Simulation summary

At the PBE0 level, Rh4BiP3S4 (space group R3) (remark: doubtful: it includes the strain energy of another functional's geometry) shows a mixing energy relative to RhBiS and RhPS in the P213 structure of 97.19 meV atom⁻¹.